gas-phase formation of Ta(CH3)I4 and Al(CH3)2I from TaI5 and Al(CH3)3 via ligand exchange
functional: ωB97X-D3(BJ)
Ta-I distance (reacting bond in the first reactant): 2.61 Å
Ta-I Mayer bond order (reacting bond in the first reactant): 1.26
Hirshfeld charge on the Ta in the first reactant: 0.34 e
Al-C distance (reacting bond in the second reactant): 1.96 Å
Al-C Mayer bond order (reacting bond in the second reactant): 1.05
Hirshfeld charge on the Al in the second reactant: 0.59 e

product complex for the gas-phase silylation reaction TaI5 + Si2H6 → Ta(SiH3)I4 + SiH3I, 2S+1 = 1
functional: ωB97X-D3(BJ)
Ta-I distance (bond that the reaction breaks): 4.30 Å
Ta-I Mayer bond order (bond that the reaction breaks): 0.04
Si-Si distance (bond that the reaction breaks): 4.15 Å
Si-Si Mayer bond order (bond that the reaction breaks): 0.00
Ta-Si distance (bond that the reaction forms): 2.46 Å
Ta-Si Mayer bond order (bond that the reaction forms): 1.06

gas-phase formation of TaHI4 and SiHCl2I from TaI5 and SiH2Cl2 via ligand exchange
functional: ωB97X-D3(BJ)
Ta-I distance (reacting bond in the first reactant): 2.61 Å
Ta-I Mayer bond order (reacting bond in the first reactant): 1.26
Hirshfeld charge on the Ta in the first reactant: 0.34 e
Si-H distance (reacting bond in the second reactant): 1.47 Å
Si-H Mayer bond order (reacting bond in the second reactant): 0.94
Hirshfeld charge on the Si in the second reactant: 0.35 e